We ran AM05 on LaTeF (space group #194) and found that its elastic stiffness coefficient c13 is 38.76 GPa, its elastic stiffness coefficient c33 is 108.5 GPa, its elastic stiffness coefficient c44 is 42.79 GPa, its Poisson's ratio (Voigt–Reuss–Hill average) is 0.269, its longitudinal sound speed in the polycrystalline material is 4.264 km s⁻¹ and its aggregate shear-wave velocity VS is 2.396 km s⁻¹. We ran DFT (PBEsol) on Rh2Au3 (space group I4/mmm) and found that its elastic stiffness coefficient c13 is 187.8 GPa, its elastic stiffness coefficient c33 is 235.6 GPa, its elastic stiffness coefficient c44 is 76.89 GPa, its maximum atom-resolved spin moment is 0.480 μB, its Poisson's ratio (Voigt–Reuss–Hill average) is 0.383 and its longitudinal sound speed in the polycrystalline material is 4.054 km s⁻¹. We ran DFT (PBEsol) on LiCd2AlSe4 (space group #121) and found that its elastic stiffness coefficient c13 is 38.56 GPa, its elastic stiffness coefficient c33 is 54.73 GPa, its elastic stiffness coefficient c44 is 24.11 GPa, its Poisson's ratio (Voigt–Reuss–Hill average) is 0.337, its longitudinal sound speed in the polycrystalline material is 3.740 km s⁻¹ and its aggregate shear-wave velocity VS is 1.854 km s⁻¹. We ran DFT (PBEsol) on ScZrP2 (space group #166) and found that its elastic stiffness coefficient c13 is 90.08 GPa, its elastic stiffness coefficient c33 is 190.9 GPa, its elastic stiffness coefficient c44 is 104.5 GPa, its isotropically averaged Drude plasma energy is 5.280 eV, its unscreened plasma energy in the basal plane is 5.380 eV and its Drude ħω_p (c-axis component) is 5.073 eV. When EuSb2O4I (space group #123) is calculated with DFT (PBEsol), the elastic stiffness coefficient c13 is 34.48 GPa, the elastic stiffness coefficient c33 is 79.68 GPa, the elastic stiffness coefficient c44 is 32.01 GPa, the maximum atom-resolved spin moment is 6.125 μB, the Poisson's ratio (Voigt–Reuss–Hill average) is 0.259 and the longitudinal sound speed in the polycrystalline material is 4.246 km s⁻¹. When RbMoF6 (space group #148) is calculated with DFT (PBEsol), the elastic stiffness coefficient c13 is 4.25 GPa, the elastic stiffness coefficient c33 is 23.23 GPa, the elastic stiffness coefficient c44 is 3.66 GPa, the maximum atom-resolved spin moment is 0.598 μB, the Poisson's ratio (Voigt–Reuss–Hill average) is 0.271 and the longitudinal sound speed in the polycrystalline material is 2.229 km s⁻¹. When Mn2AlPb (space group #107) is calculated with HSE06 hybrid DFT, the elastic stiffness coefficient c13 is 69.28 GPa, the elastic stiffness coefficient c33 is 219.4 GPa, the elastic stiffness coefficient c44 is 60.92 GPa, the Poisson's ratio (Voigt–Reuss–Hill average) is 0.233, the longitudinal sound speed in the polycrystalline material is 5.005 km s⁻¹ and the aggregate shear-wave velocity VS is 2.954 km s⁻¹. We ran DFT (PBEsol) on PdCuZn (space group I4mm) and found that its elastic stiffness coefficient c13 is 155.5 GPa, its elastic stiffness coefficient c33 is 170.9 GPa, its elastic stiffness coefficient c44 is 100.6 GPa and its Poisson's ratio (Voigt–Reuss–Hill average) is 0.378. We ran DFT (PBEsol) on Hf3VCN3 (space group #107) (remark: not the ground state) and found that its elastic stiffness coefficient c13 is 119.9 GPa, its elastic stiffness coefficient c33 is 521.9 GPa, its elastic stiffness coefficient c44 is 154.0 GPa, its maximum atom-resolved spin moment is 0.894 μB, its Poisson's ratio (Voigt–Reuss–Hill average) is 0.223 and its longitudinal sound speed in the polycrystalline material is 6.424 km s⁻¹. We ran DFT (PBEsol) on Be3HgS3Se (space group P3m1) and found that its elastic stiffness coefficient c13 is 43.94 GPa, its elastic stiffness coefficient c33 is 194.4 GPa, its elastic stiffness coefficient c44 is 35.17 GPa, its Poisson's ratio (Voigt–Reuss–Hill average) is 0.276, its longitudinal sound speed in the polycrystalline material is 5.257 km s⁻¹ and its aggregate shear-wave velocity VS is 2.924 km s⁻¹. We ran HSE06 hybrid DFT on BaIn2Sb (space group #99) and found that its elastic stiffness coefficient c13 is 19.71 GPa, its elastic stiffness coefficient c33 is 43.91 GPa, its elastic stiffness coefficient c44 is 20.88 GPa, its Poisson's ratio (Voigt–Reuss–Hill average) is 0.269, its longitudinal sound speed in the polycrystalline material is 2.943 km s⁻¹ and its aggregate shear-wave velocity VS is 1.654 km s⁻¹. We ran HSE06 hybrid DFT on InB3N4 (space group #115) and found that its elastic stiffness coefficient c13 is 168.7 GPa, its elastic stiffness coefficient c33 is 639.5 GPa, its elastic stiffness coefficient c44 is 171.1 GPa, its Poisson's ratio (Voigt–Reuss–Hill average) is 0.231, its longitudinal sound speed in the polycrystalline material is 10.21 km s⁻¹ and its aggregate shear-wave velocity VS is 6.042 km s⁻¹. We ran DFT (PBEsol) on CaIn2Te4 (space group #82) and found that its elastic stiffness coefficient c13 is 16.04 GPa, its elastic stiffness coefficient c33 is 11.83 GPa, its elastic stiffness coefficient c44 is 8.12 GPa, its Poisson's ratio (Voigt–Reuss–Hill average) is 0.342, its longitudinal sound speed in the polycrystalline material is 2.175 km s⁻¹ and its aggregate shear-wave velocity VS is 1.065 km s⁻¹. When HgAl2Se2 (space group #166) is calculated with DFT (PBEsol) (remark: doubtful: it relaxed to a cell whose proportions differ from the given one's by over 8%), the elastic stiffness coefficient c13 is 5.62 GPa, the elastic stiffness coefficient c33 is 20.16 GPa, the elastic stiffness coefficient c44 is 2.44 GPa and the Poisson's ratio (Voigt–Reuss–Hill average) is 0.295. When CsIBr2 (space group R-3m) is calculated with DFT (PBEsol), the elastic stiffness coefficient c13 is 3.95 GPa, the elastic stiffness coefficient c33 is 23.50 GPa, the elastic stiffness coefficient c44 is 4.77 GPa, the Poisson's ratio (Voigt–Reuss–Hill average) is 0.284, the longitudinal sound speed in the polycrystalline material is 1.964 km s⁻¹ and the aggregate shear-wave velocity VS is 1.079 km s⁻¹. We ran LDA+U on CdZrSeO6 (space group #149) and found that its elastic stiffness coefficient c13 is 75.57 GPa, its elastic stiffness coefficient c33 is 146.3 GPa, its elastic stiffness coefficient c44 is 29.93 GPa, its Poisson's ratio (Voigt–Reuss–Hill average) is 0.350, its longitudinal sound speed in the polycrystalline material is 5.761 km s⁻¹ and its aggregate shear-wave velocity VS is 2.766 km s⁻¹.